* BaMg5Cu2 [No. 71]: r²SCAN theoretical density 3.36 g/cm3, formation energy ΔEcp relative to the most competing phases 50 meV atom⁻¹, N(EF) 0.68 per eV per atom
* molybdenum(IV) sulfide (MoS2) [No. 194]: r²SCAN theoretical density 4.66 g/cm3, formation energy ΔEcp relative to the most competing phases -259 meV atom⁻¹, energy of cohesion 4.82 eV atom⁻¹ [experiment: density 5 g/cm³ (molybdenite), cohesive energy 5.18 eV per atom]
* Ag2MgGeS4 [I-4]: r²SCAN theoretical density 4.09 g/cm3, formation energy ΔEcp relative to the most competing phases 3 meV atom⁻¹, energy of cohesion 3.55 eV atom⁻¹
* Fe3Pb2 [No. 166]: r²SCAN theoretical density 10.79 g/cm3, formation energy ΔEcp relative to the most competing phases 286 meV atom⁻¹, energy of cohesion 3.64 eV atom⁻¹, N(EF) 0.60 per eV per atom